Simulation summary

GaCdPS (No. 31); a calculation of effective masses (r²SCAN on HSE06's structure, without spin-orbit coupling); minimum eigenvalue of the hole effective-mass tensor: 0.18 m0; maximum eigenvalue of the hole effective-mass tensor: 24.41 m0; VB1–VB2 splitting at the VBM: 0.08 eV; smallest splitting between the lowest and next conduction bands near the conduction band minimum: 0.61 eV; minimum splitting between the top two valence bands near the VBM: 0.04 eV; average effective mass of the heavier carrier (r2SCAN): 0.40 m0
Na6SnO5 (I4mm); a calculation of effective masses (r²SCAN on HSE06's structure, without spin-orbit coupling); minimum eigenvalue of the hole effective-mass tensor: 3.32 m0; maximum eigenvalue of the hole effective-mass tensor: 9.75 m0; VB1–VB2 splitting at the VBM: 0.57 eV; smallest splitting between the lowest and next conduction bands near the conduction band minimum: 3.93 eV; minimum splitting between the top two valence bands near the VBM: 0.41 eV; energy of the lowest opposite-spin conduction state above the conduction band minimum: 0.00 eV
aluminum orthoarsenate (AlAsO4) (No. 109); a calculation of effective masses (r²SCAN on HSE06's structure, without spin-orbit coupling); minimum eigenvalue of the hole effective-mass tensor: 1.26 m0; maximum eigenvalue of the hole effective-mass tensor: 1.99 m0; VB1–VB2 splitting at the VBM: 0.63 eV; smallest splitting between the lowest and next conduction bands near the conduction band minimum: 2.88 eV; minimum splitting between the top two valence bands near the VBM: 0.56 eV
SnGaSbO6 (No. 149); a calculation of effective masses (r²SCAN on HSE06's structure, without spin-orbit coupling); minimum eigenvalue of the hole effective-mass tensor: 1.07 m0; maximum eigenvalue of the hole effective-mass tensor: 12.18 m0; VB1–VB2 splitting at the VBM: 0.74 eV; minimum same-k energy spacing from the lowest conduction band to the next near the conduction band minimum in r²SCAN: 4.93 eV; minimum splitting between the top two valence bands near the VBM: 0.00 eV
TlAsO3 (No. 148); a calculation of effective masses (r²SCAN on HSE06's structure, without spin-orbit coupling); minimum eigenvalue of the hole effective-mass tensor: 0.38 m0; maximum eigenvalue of the hole effective-mass tensor: 2.95 m0; VB1–VB2 splitting at the VBM: 0.98 eV; smallest splitting between the lowest and next conduction bands near the conduction band minimum: 2.08 eV; minimum splitting between the top two valence bands near the VBM: 0.74 eV
Ge2SbSeBr2 (No. 164); a calculation of effective masses (r²SCAN on HSE06+D3's structure, without spin-orbit coupling); minimum eigenvalue of the hole effective-mass tensor: 0.25 m0; VB1–VB2 splitting at the VBM: 0.00 eV; smallest splitting between the lowest and next conduction bands near the conduction band minimum: 0.12 eV; minimum splitting between the top two valence bands near the VBM: 0.00 eV
TaSe2Br2 (No. 12); a calculation of effective masses (r²SCAN on HSE06+D3's structure, without spin-orbit coupling); minimum eigenvalue of the hole effective-mass tensor: 0.68 m0; maximum eigenvalue of the hole effective-mass tensor: 4.50 m0; VB1–VB2 splitting at the VBM: 1.29 eV; smallest splitting between the lowest and next conduction bands near the conduction band minimum: 1.28 eV; minimum splitting between the top two valence bands near the VBM: 1.06 eV
MgGeTeO6 (P312); a calculation of effective masses (r²SCAN on HSE06's structure, without spin-orbit coupling); minimum eigenvalue of the hole effective-mass tensor: 2.03 m0; maximum eigenvalue of the hole effective-mass tensor: 14.13 m0; VB1–VB2 splitting at the VBM: 0.56 eV; smallest splitting between the lowest and next conduction bands near the conduction band minimum: 3.20 eV; minimum splitting between the top two valence bands near the VBM: 0.04 eV
AlSiS (No. 166); a calculation of effective masses (r²SCAN on HSE06+D3's structure, without spin-orbit coupling); minimum eigenvalue of the hole effective-mass tensor: 0.30 m0; VB1–VB2 splitting at the VBM: 0.00 eV; smallest splitting between the lowest and next conduction bands near the conduction band minimum: 0.37 eV; minimum splitting between the top two valence bands near the VBM: 0.00 eV
ThLi2As2 (No. 164); a calculation of effective masses (r²SCAN on HSE06's structure, without spin-orbit coupling); minimum eigenvalue of the hole effective-mass tensor: 0.64 m0; maximum eigenvalue of the hole effective-mass tensor: 1.02 m0; VB1–VB2 splitting at the VBM: 0.00 eV; smallest splitting between the lowest and next conduction bands near the conduction band minimum: 0.95 eV; minimum splitting between the top two valence bands near the VBM: 0.00 eV; average effective mass of the heavier carrier (r2SCAN): 0.73 m0
BiLiO2 (No. 72); r²SCAN+D4; minimum eigenvalue of the hole effective-mass tensor: 0.50 m0; maximum eigenvalue of the hole effective-mass tensor: 38.96 m0; VB1–VB2 splitting at the VBM: 0.36 eV; hole effective mass averaged in the layer plane: 0.73 m0
trisilver arsenate (Ag3AsO4) (No. 218); a calculation of effective masses (r²SCAN on HSE06's structure, without spin-orbit coupling); minimum eigenvalue of the hole effective-mass tensor: 1.90 m0; maximum eigenvalue of the hole effective-mass tensor: 1.90 m0; VB1–VB2 splitting at the VBM: 0.32 eV; smallest splitting between the lowest and next conduction bands near the conduction band minimum: 4.15 eV; minimum splitting between the top two valence bands near the VBM: 0.21 eV; average effective mass of the heavier carrier (r2SCAN): 1.90 m0
Sn2BaO5 (No. 65); a calculation of effective masses (r²SCAN on HSE06's structure, without spin-orbit coupling); minimum eigenvalue of the hole effective-mass tensor: 1.62 m0; maximum eigenvalue of the hole effective-mass tensor: 16.87 m0; VB1–VB2 splitting at the VBM: 0.46 eV; minimum same-k energy spacing from the lowest conduction band to the next near the conduction band minimum in r²SCAN: 3.22 eV; minimum splitting between the top two valence bands near the VBM: 0.19 eV
TlNaO (No. 166); a calculation of effective masses (r²SCAN on HSE06's structure, without spin-orbit coupling); minimum eigenvalue of the hole effective-mass tensor: 1.74 m0; maximum eigenvalue of the hole effective-mass tensor: 2.45 m0; VB1–VB2 splitting at the VBM: 0.79 eV; smallest splitting between the lowest and next conduction bands near the conduction band minimum: 3.26 eV; minimum splitting between the top two valence bands near the VBM: 0.47 eV; average effective mass of the heavier carrier (r2SCAN): 2.16 m0
Mg2GaSbO6 (R3); a calculation of effective masses (r²SCAN on HSE06's structure, without spin-orbit coupling); minimum eigenvalue of the hole effective-mass tensor: 3.04 m0; maximum eigenvalue of the hole effective-mass tensor: 3.74 m0; VB1–VB2 splitting at the VBM: 0.17 eV; smallest splitting between the lowest and next conduction bands near the conduction band minimum: 4.40 eV; minimum splitting between the top two valence bands near the VBM: 0.03 eV
SnICl (No. 62); a calculation of effective masses (r²SCAN on HSE06+D3's structure, without spin-orbit coupling); minimum eigenvalue of the hole effective-mass tensor: 0.67 m0; maximum eigenvalue of the hole effective-mass tensor: 1.10 m0; VB1–VB2 splitting at the VBM: 0.00 eV; smallest splitting between the lowest and next conduction bands near the conduction band minimum: 0.00 eV; minimum splitting between the top two valence bands near the VBM: 0.00 eV; average effective mass of the heavier carrier (r2SCAN): 0.78 m0